{"formula": "fluorinated β-Ga2O3(010), with 11.6 F per nm²", "case": "reaction Ga(py)2* + 3 F* → Ga vacancy + GaF3(py)2(g) (py = pyridine) at a top Ga atom (originally bonded to 3 F and 2 O), 1.37 nm² cell", "xc": "RPBE//r²SCAN+rVV10", "remark": "not checked against measurements; a state may be metastable; crowded by its periodic images; the surface is metastable, as it has a lower form", "desorption energy of the etch product [eV]": 1.06}
{"formula": "CoCl2(10-14) carrying one additional CoCl2 formula unit", "case": "reaction Co(acac)* + Cl* → CoCl(acac)(g) at the added Co atom (originally bonded to 4 Cl), cell area 1.49 nm²", "xc": "RPBE//r²SCAN+rVV10", "remark": "not checked against measurements; its electronic state is in doubt", "desorption energy of the etch product [eV]": 0.24}
{"formula": "MgO (100) surface, no adsorbates", "case": "reaction Mg(hfac)2* + 2 H* (on O) → Mg vacancy holding 2 H + Mg(hfac)2(g) at a top Mg atom (originally bonded to 5 O), cell area 1.41 nm²", "xc": "rev-vdW-DF2//r²SCAN+rVV10", "remark": "not checked against measurements; a state may be metastable; crowded by its periodic images", "desorption energy of the etch product [eV]": 2.51}
{"formula": "α-AlF3(01-12) plus one AlF3 unit", "case": "reaction Al(HCOO)3* → Al(HCOO)3(g) at the added Al atom (originally bonded to 5 F), cell area 1.92 nm²", "xc": "r²SCAN+rVV10", "remark": "not checked against measurements; a state may be metastable", "desorption energy of the etch product [eV]": 4.08}
{"formula": "5-coordinated surface site of GaF3 (01-12)", "case": "reaction Ga(hfac)* + 2 F* → Ga vacancy + GaF2(hfac)(g) at a top Ga atom (originally bonded to 5 F), cell area 2.01 nm²", "xc": "RPBE//r²SCAN+rVV10", "remark": "not checked against measurements", "desorption energy of the etch product [eV]": 1.11}
{"formula": "glassy AlOF", "case": "reaction Al(HCOO)3* → Al vacancy + Al(HCOO)3(g) at a top Al atom (originally bonded to 4 F and 2 O), on a reconstructed surface, cell area 1.39 nm²", "xc": "ωB97M-V//r²SCAN+rVV10", "remark": "not checked against measurements; a state may be metastable; one site of one small amorphous model", "desorption energy of the etch product [eV]": 5.47}
{"formula": "fluorine-passivated wurtzite ZnO(10-10) with 11.9 fluorine atoms per nm²", "case": "reaction Zn(CH3)* + F* → Zn vacancy + ZnF(CH3)(g) at a top Zn atom (originally bonded to 4 F and 1 O), cell area 1.34 nm²", "xc": "RPBE//r²SCAN+rVV10", "remark": "not checked against measurements; the surface is metastable, as it has a lower form", "desorption energy of the etch product [eV]": 0.72}
{"formula": "fluorinated monoclinic HfO2(-111), with 18.3 F per nm²", "case": "reaction HfCl4* → Hf vacancy + HfCl4(g) at a top Hf atom (originally bonded to already come out onto the surface, 6.3 Å from its site, and has 6 F), in a rebuilt form of the surface, 1.31 nm² cell", "xc": "rev-vdW-DF2//r²SCAN+rVV10", "remark": "not checked against measurements; a state may be metastable; includes a rearrangement of the surface; the surface has many rebuilt forms, and lower ones may exist; the surface is metastable, as it has a lower form", "desorption energy of the etch product [eV]": 1.73}
{"formula": "glassy ZrF4", "case": "reaction Zr(CH3)* + 3 F* → Zr vacancy + ZrF3(CH3)(g) at a top Zr atom (originally bonded to 6 F), cell area 1.39 nm²", "xc": "ωB97M-V//r²SCAN+rVV10", "remark": "not checked against measurements; one site of one small amorphous model", "desorption energy of the etch product [eV]": 2.76}
{"formula": "(10-14) MgCl2", "case": "reaction MgBr* + Cl* → Mg vacancy + MgClBr(g) at a top Mg atom (originally bonded to 5 Cl), cell area 1.56 nm²", "xc": "HSE06-D3(BJ)//r²SCAN+rVV10", "remark": "not checked against measurements", "desorption energy of the etch product [eV]": 3.45}
{"formula": "fluorinated (111) surface of cubic bixbyite Y2O3, 3.1 F atoms/nm²", "case": "reaction Y(hfac)3* → Y vacancy + Y(hfac)3(g) at a top Y atom (originally bonded to 3 O and 3 F), cell area 1.94 nm²", "xc": "HSE06-D3(BJ)//r²SCAN+rVV10", "remark": "not checked against measurements; a state may be metastable", "desorption energy of the etch product [eV]": 5.71}
{"formula": "chlorinated monoclinic HfO2(-111), with 9.2 Cl per nm²", "case": "reaction Hf(hfac)2* + 2 Cl* → Hf vacancy + HfCl2(hfac)2(g) at a top Hf atom (originally bonded to 4 O and 3 Cl), 1.31 nm² cell", "xc": "HSE06-D3(BJ)//r²SCAN+rVV10", "remark": "not checked against measurements; includes the strain of a crowded layer; may include a rearrangement of the surface", "desorption energy of the etch product [eV]": 2.01}
{"formula": "(001) CuCl2", "case": "reaction Cu(HCOO)* + Cl* → Cu vacancy + CuCl(HCOO)(g) at a top Cu atom (originally bonded to 4 Cl), cell area 1.67 nm²", "xc": "r²SCAN+rVV10", "remark": "not checked against measurements; a lower magnetic state may exist", "desorption energy of the etch product [eV]": 2.99}
{"formula": "(100) HfF4", "case": "reaction HfI* + 3 F* → Hf vacancy + HfF3I(g) at a top Hf atom (originally bonded to 6 F), cell area 1.52 nm²", "xc": "rev-vdW-DF2//r²SCAN+rVV10", "remark": "not checked against measurements", "desorption energy of the etch product [eV]": 2.63}
{"formula": "(110) CuI", "case": "reaction Cu(CO)* + I* → Cu vacancy + CuI(CO)(g) at a top Cu atom (originally bonded to 3 I), cell area 1.52 nm²", "xc": "HSE06-D3(BJ)//r²SCAN+rVV10", "remark": "not checked against measurements; includes a rearrangement of the surface; the vacancy's form may be peculiar to r2SCAN+rVV10", "desorption energy of the etch product [eV]": 3.50}
{"formula": "α-Al2O3(0001) slab with a fluorinated surface holding 15.3 F per nm²", "case": "reaction Al(HCOO)* + 2 F* → Al vacancy + AlF2(HCOO)(g) at a top Al atom (originally bonded to 3 O and 3 F), cell area 1.37 nm²", "xc": "rev-vdW-DF2//r²SCAN+rVV10", "remark": "not checked against measurements", "desorption energy of the etch product [eV]": 3.13}
{"formula": "clean (111) surface of bixbyite In2O3", "case": "reaction InCl3(CH3CN)* + 3 H* (on O) → In vacancy holding 3 H + InCl3(CH3CN)(g) at a top In atom (originally bonded to 5 O), cell area 1.78 nm²", "xc": "r²SCAN+rVV10", "remark": "not checked against measurements; a state may be metastable; the last uptake includes an O atom's return to its site", "desorption energy of the etch product [eV]": 2.95}
{"formula": "(10-14) NiCl2", "case": "reaction Ni(OiPr)2* → Ni vacancy + Ni(OiPr)2(g) at a top Ni atom (originally bonded to 5 Cl), cell area 1.44 nm²", "xc": "r²SCAN+rVV10", "remark": "not checked against measurements", "desorption energy of the etch product [eV]": 3.55}
{"formula": "β-ZrF4(100) with one added ZrF4 unit", "case": "reaction Zr(PMe3)2* + 4 F* → ZrF4(PMe3)2(g) at the added Zr atom (originally bonded to 6 F), cell area 1.54 nm²", "xc": "r²SCAN+rVV10", "remark": "not checked against measurements; a state may be metastable", "desorption energy of the etch product [eV]": 3.04}
{"formula": "(110) NiF2", "case": "reaction NiCl* + F* → Ni vacancy + NiFCl(g) at a top Ni atom (originally bonded to 5 F), cell area 1.20 nm²", "xc": "HSE06-D3(BJ)//r²SCAN+rVV10", "remark": "not checked against measurements; a state may be metastable", "desorption energy of the etch product [eV]": 4.56}
{"formula": "clean (0001)-oriented surface of La2O3 in the hexagonal phase", "case": "reaction LaCl3(PMe3)2* + 3 H* (on O) → La vacancy holding 3 H + LaCl3(PMe3)2(g) at a top La atom (originally bonded to 6 O), cell area 1.20 nm²", "xc": "HSE06-D3(BJ)//r²SCAN+rVV10", "remark": "not checked against measurements; a state may be metastable; the last uptake includes an O atom's return to its site", "desorption energy of the etch product [eV]": 4.78}
{"formula": "(110) ZnF2", "case": "reaction ZnH2* → Zn vacancy + ZnH2(g) at a top Zn atom (originally bonded to 5 F), cell area 1.65 nm²", "xc": "HSE06-D3(BJ)//r²SCAN+rVV10", "remark": "not checked against measurements; a state may be metastable", "desorption energy of the etch product [eV]": 1.98}
{"formula": "(111) surface of rhodium with one adatom", "case": "reaction Rh(acac)2* → Rh(acac)2(g) at the added Rh atom (originally bonded to 3 Rh), cell area 1.55 nm²", "xc": "RPBE//r²SCAN+rVV10", "remark": "not checked against measurements; its electronic state is in doubt; r2SCAN+rVV10's magnetism here may be an artefact", "desorption energy of the etch product [eV]": -0.08}
{"formula": "δ-ZnCl2(100)", "case": "reaction Zn(N2H4)* + 2 Cl* → Zn vacancy + ZnCl2(N2H4)(g) at a top Zn atom (originally bonded to 4 Cl), 1.82 nm² cell", "xc": "r²SCAN+rVV10", "remark": "not checked against measurements", "desorption energy of the etch product [eV]": 2.42}